DFT results

When Hg4SeSTe2 (C2) is calculated with ωB97X (remark: doubtful: it includes the strain energy of another functional's geometry), the energy of mixing from Hg2SeTe and Hg2STe in the I-42d structure is 0.855 meV/atom.